Calculated properties

Mo3HfSe2Te6 (P3m1), chlorine-for-tellurium substitution (site 5 of 6), 1 in every 24 substituted by MACE-MPA-0 (machine-learned potential) (remark: doubtful: it includes the strain energy of another functional's geometry) → energy of substitution -0.01 eV
monocalcium aluminate (P21/m), bromine-for-oxygen substitution (site 3 of 4), 1 in every 16 substituted by r2SCAN+rVV10 (remark: doubtful: it includes the strain energy of another functional's geometry) → energy of substitution 7.67 eV
Ti3Pt (Pm-3n), Bi substituting for Ti, 1 in 24 by HSE06 hybrid DFT (remark: doubtful: it includes the strain energy of another functional's geometry) → energy of substitution 0.87 eV
Ir2La5O12 (C2/m), manganese-for-iridium substitution, 1 in every 4 substituted by r2SCAN meta-GGA (remark: doubtful: the cells may be in different spin or electronic states, so their differences needn't come from the stated change) → energy of substitution -4.00 eV
Ga2PdCa5 (Fmmm), indium-for-gallium substitution, 1 in every 8 substituted by OFR2 (remark: doubtful: it includes the strain energy of another functional's geometry) → energy of substitution 0.19 eV
ordered Ga0.5Al1.5BP3 (C2), tellurium-for-phosphorus substitution (next to 2 Al and 2 B), 1 in every 18 substituted by r2SCAN+D3(BJ) (remark: doubtful) → energy of substitution 1.70 eV
CsRbTeSe (P3m1), Sb substituting for Te, 1 in 9 by PET-OMat-S (machine-learned potential) → energy of substitution 1.44 eV
SnHgCu2SSe3 (Cm), arsenic-for-selenium substitution (site 1 of 2), 1 in every 12 substituted by DFT-LDA (remark: doubtful: it includes the strain energy of another functional's geometry) → energy of substitution 0.79 eV
NaLa2RuO6 (P21/c), Re substituting for Ru, 1 in 4 by HSE06 hybrid DFT (remark: not the ground state) → energy of substitution -1.91 eV
triclinic bismuth niobate, copper-for-bismuth substitution (7-fold site), 1 in every 4 substituted by BEEF-vdW (remark: doubtful: it includes the strain energy of another functional's geometry) → energy of substitution 3.17 eV
MoTiV2O8 (Cmm2), fluorine-for-oxygen substitution (site 3 of 4), 1 in every 16 substituted by DFT (PBEsol) → energy of substitution -0.46 eV
L12 Cu3Au, niobium-for-copper substitution, 1 in every 24 substituted by r2SCAN meta-GGA → energy of substitution 1.04 eV